Calculated properties

r2SCAN with HSE06 band edges predicts that Cd on Pb's site in PbZrO3 (space group Pbam) (on the 4h site with 8 O neighbours at a mean 2.73 Å, with the pure elements as reservoirs) (remark: not checked against measurements) has a formation energy with Fermi level in mid gap of 0.60 eV and a most stable charge with Fermi level in mid gap of 0.00 e.
HSE predicts that a substitutional boron impurity at the zinc site in zinc tin oxide Zn₂SnO₄ (space group P4₁22, #91) (substitutional 4a site bonded to 6 O, mean bond length at the site 2.13 Å, atoms exchanged with the pure elemental phases) (remark: not checked against measurements) has a formation energy with Fermi level in mid gap of -1.72 eV, a most stable charge with Fermi level in mid gap of 1 e and a formation energy with Fermi level at valence band top (charge +1) of -3.39 eV.
rev-vdW-DF2 with HSE06 band edges predicts that a substitutional cobalt impurity at the tungsten site in 2H-WSe₂ (chemical potentials referenced to the elemental phases) (remark: not checked against measurements) has a formation energy with Fermi level in mid gap of 2.95 eV and a most stable charge with Fermi level in mid gap of 0.00 e.
r2SCAN with HSE06 band edges gives interstitial titanium in hafnium zirconium oxide HfZrO₄ (space group P1̄, #2) (ordered alloy, chemical potentials referenced to the elemental phases) (remark: a lower state may be missing; not checked against measurements) a formation energy with Fermi level in mid gap of -0.43 eV and a most stable charge with Fermi level in mid gap of 3 e.
rev-vdW-DF2 with HSE06 band edges gives a substitutional germanium impurity at the aluminum site in MgAl₂O₄ spinel (chemical potentials referenced to the elemental phases) (remark: not checked against measurements) a formation energy with Fermi level in mid gap of 4.26 eV and a most stable charge with Fermi level in mid gap of 1 e.
r2SCAN+rVV10 with HSE06 band edges gives interstitial nitrogen in 3R-InSe (chemical potentials referenced to the elemental phases) (remark: a lower state may be missing; not checked against measurements) a formation energy with Fermi level in mid gap of 2.24 eV and a most stable charge with Fermi level in mid gap of -1 e.
rev-vdW-DF2 with HSE06 band edges gives interstitial Li in ZrO2 (space group P42/nmc) (with the pure elements as reservoirs) (remark: a lower state may be missing; not checked against measurements) a formation energy with Fermi level in mid gap of -0.82 eV and a most stable charge with Fermi level in mid gap of 1 e.
r2SCAN with HSE06 band edges predicts that a substitutional calcium impurity at the silicon site in sinoite (Si₂ON₂) (chemical potentials referenced to the elemental phases) (remark: not converged with the cell's size; not checked against measurements) has a formation energy with Fermi level in mid gap of 3.67 eV and a most stable charge with Fermi level in mid gap of -2 e.
HSE predicts that a substitutional potassium impurity at the gallium site in alpha-GaN (chemical potentials referenced to the elemental phases) (remark: not checked against measurements) has a formation energy with Fermi level in mid gap of 6.88 eV, a most stable charge with Fermi level in mid gap of -2 e, a formation energy with Fermi level at valence band top (charge +1) of 6.72 eV, a formation energy with Fermi level at valence band top (charge 0) of 7.50 eV, a formation energy with Fermi level at valence band top (charge -1) of 8.57 eV and a formation energy with Fermi level at valence band top (charge -2) of 10.09 eV.
r2SCAN+rVV10 with HSE06 band edges predicts that a substitutional iron impurity at the indium site in indium aluminum arsenide In₃AlAs₄ (space group P4̄3m, #215) (ordered alloy, chemical potentials referenced to the elemental phases) (remark: not checked against measurements) has a formation energy with Fermi level in mid gap of 1.52 eV and a most stable charge with Fermi level in mid gap of 0.00 e.
r2SCAN with HSE06 band edges gives La on In's site in InAl7N8 (space group Cm) (an ordered alloy, with the pure elements as reservoirs) (remark: not checked against measurements) a formation energy with Fermi level in mid gap of 0.01 eV and a most stable charge with Fermi level in mid gap of 0.00 e.
rev-vdW-DF2 with HSE06 band edges gives interstitial phosphorus in zinc-blende GaAs (space group F4̄3m, #216) (chemical potentials referenced to the elemental phases) (remark: a lower state may be missing; not checked against measurements) a formation energy with Fermi level in mid gap of 3.22 eV and a most stable charge with Fermi level in mid gap of 1 e.
rev-vdW-DF2 with HSE06 band edges gives Nb on Ti's site in rutile TiO2 (space group P42/mnm) (with the pure elements as reservoirs) (remark: not checked against measurements) a formation energy with Fermi level in mid gap of 0.29 eV and a most stable charge with Fermi level in mid gap of 1 e.
r2SCAN with HSE06 band edges predicts that Ta on Li's site in ferroelectric LiNbO3 (space group R3c) (with the pure elements as reservoirs) (remark: not checked against measurements) has a formation energy with Fermi level in mid gap of -4.58 eV and a most stable charge with Fermi level in mid gap of 4 e.
HSE gives a substitutional yttrium impurity at the silicon site in 4H-SiC (space group P6₃mc, #186) (substitutional 2a site bonded to 4 C, mean bond length at the site 1.88 Å, atoms exchanged with the pure elemental phases) (remark: a hybrid suits this metal reservoir poorly; not checked against measurements) a formation energy with Fermi level in mid gap of 3.49 eV, a most stable charge with Fermi level in mid gap of -1 e, a formation energy with Fermi level at valence band top (charge +1) of 4.09 eV, a formation energy with Fermi level at valence band top (charge 0) of 4.27 eV and a formation energy with Fermi level at valence band top (charge -1) of 5.06 eV.
HSE predicts that a substitutional cadmium impurity at the gallium site in gallium aluminum nitride GaAl₇N₈ (space group Cm, #8) (ordered alloy, chemical potentials referenced to the elemental phases) (remark: a lower state may be missing; not checked against measurements) has a formation energy with Fermi level in mid gap of 3.18 eV, a most stable charge with Fermi level in mid gap of -1 e, a formation energy with Fermi level at valence band top (charge +1) of 4.44 eV, a formation energy with Fermi level at valence band top (charge 0) of 4.84 eV and a formation energy with Fermi level at valence band top (charge -1) of 5.80 eV.
HSE predicts that a substitutional chromium impurity at the germanium site in GeSi₃ (space group P4̄m2, #115) (ordered alloy, chemical potentials referenced to the elemental phases) (remark: a hybrid suits this metal reservoir poorly; not checked against measurements) has a formation energy with Fermi level in mid gap of 2.44 eV, a most stable charge with Fermi level in mid gap of 0.00 e, a formation energy with Fermi level at valence band top (charge 0) of 2.44 eV and a formation energy with Fermi level at valence band top (charge -1) of 3.13 eV.
HSE predicts that interstitial Co in h-BN (space group P63/mmc) (with the pure elements as reservoirs) (remark: a lower state may be missing; a hybrid suits this metal reservoir poorly; not checked against measurements) has a formation energy with Fermi level in mid gap of 2.20 eV, a most stable charge with Fermi level in mid gap of 1 e, a formation energy with Fermi level at valence band top (charge +2) of -0.78 eV, a formation energy with Fermi level at valence band top (charge +1) of -0.55 eV, a formation energy with Fermi level at valence band top (charge 0) of 3.76 eV and a formation energy with Fermi level at valence band top (charge -1) of 8.58 eV.
rev-vdW-DF2 with HSE06 band edges predicts that interstitial aluminum in zinc indium gallium oxide ZnInGaO₄ (space group R3m, #160) (chemical potentials referenced to the elemental phases) (remark: a lower state may be missing; the guest may have taken a host atom's site; an unsure finite-size correction; not checked against measurements) has a formation energy with Fermi level in mid gap of -4.15 eV and a most stable charge with Fermi level in mid gap of 3 e.
rev-vdW-DF2 with HSE06 band edges gives a substitutional silicon impurity at the phosphorus site in In₄AsP₃ (space group P4̄3m, #215) (ordered alloy, chemical potentials referenced to the elemental phases) (remark: not checked against measurements) a formation energy with Fermi level in mid gap of 1.53 eV and a most stable charge with Fermi level in mid gap of -1 e.
r2SCAN with HSE06 band edges predicts that a substitutional magnesium impurity at the lead site in tetragonal PbTiO₃ (chemical potentials referenced to the elemental phases) (remark: not checked against measurements) has a formation energy with Fermi level in mid gap of -2.29 eV and a most stable charge with Fermi level in mid gap of 0.00 e.
rev-vdW-DF2 with HSE06 band edges predicts that interstitial P in zinc-blende InSb (space group F-43m) (with the pure elements as reservoirs) (remark: an unsure finite-size correction; a lower state may be missing; not checked against measurements) has a formation energy with Fermi level in mid gap of 1.87 eV and a most stable charge with Fermi level in mid gap of 1 e.
HSE predicts that a substitutional nitrogen impurity at the sulfur site in molybdenite (MoS₂) (space group P6₃/mmc, #194) (chemical potentials referenced to the elemental phases) (remark: not checked against measurements) has a formation energy with Fermi level in mid gap of 1.79 eV, a most stable charge with Fermi level in mid gap of -1 e, a formation energy with Fermi level at valence band top (charge 0) of 2.17 eV and a formation energy with Fermi level at valence band top (charge -1) of 2.52 eV.
r2SCAN with HSE06 band edges predicts that Fe on Si's site in diamond cubic Si (space group Fd-3m) (with the pure elements as reservoirs) (remark: not checked against measurements) has a formation energy with Fermi level in mid gap of 2.59 eV and a most stable charge with Fermi level in mid gap of 0.00 e.